{"formula": "Hf6TiMnPd4", "sg": "I4mm", "xc": "SevenNet-0 (machine-learned potential)", "remark": "not the ground state", "formation energy [eV per atom]": -0.5}
{"formula": "Cu1 Ga1 O1 S1", "sg": "No. 14", "xc": "HSE", "calculated band gap [eV]": 1.2}
{"formula": "spinel zinc cobaltite", "experiment": "a = 8.124 Å (spinel)", "xc": "r²SCAN", "lattice constant a [Å]": 8.073}
{"formula": "Bi1 Sb5 Te8", "sg": "No. 71", "xc": "GGA-PBEsol", "volume [Å³ per atom]": 33}
{"formula": "Al1 Ga1 Mg3 N4", "sg": "No. 9", "case": "neutral Ga monovacancy, 36-atom cell", "xc": "r²SCAN", "largest spin moment on one atom [μB]": 0.398}
{"formula": "Al5 Ta1 Ti4", "sg": "No. 10", "case": "neutral Al monovacancy (site 1 of 3), 30-atom cell, from the pure elements", "xc": "r²SCAN+SOC", "remark": "doubtful: it includes the strain energy of another functional's geometry", "formation energy [eV]": 3.1}
{"formula": "Ba3Ti2O6", "sg": "I4/mmm", "case": "(101) surface, 3.9 Å film", "xc": "r²SCAN", "surface energy [J/m²]": 0.9}
{"formula": "Nb2AlC MAX phase", "sg": "P63/mmc", "case": "Ge substituting for C, 1 in 8", "xc": "GGA-PBEsol", "substitution energy [eV]": 4.3}
{"formula": "Fe5 Ni1", "case": "(010) film, about 15 Å thick ({110} on the underlying cubic axes), with Mn for the outermost Fe", "xc": "GGA-PBEsol", "remark": "doubtful", "work function [eV]": 3.9}
{"formula": "Al1 Bi1 O3", "sg": "No. 99", "case": "Ge replacing Bi, 1 in 8", "xc": "TASK", "calculated widest gap near the Fermi level [eV]": 1.786, "calculated gap between filled and empty levels [eV]": 1.786}
{"formula": "Pd2Au3In3", "sg": "P31m", "case": "neutral Pd-on-In antisite, 24-atom cell, from the pure elements", "xc": "PET-OMat-S (machine-learned potential)", "formation energy [eV]": 0.5}
{"formula": "Rh3GeBi2", "sg": "Cm", "case": "Pb substituting for Bi, 1 in 12", "xc": "r²SCAN", "substitution energy [eV]": 0.1}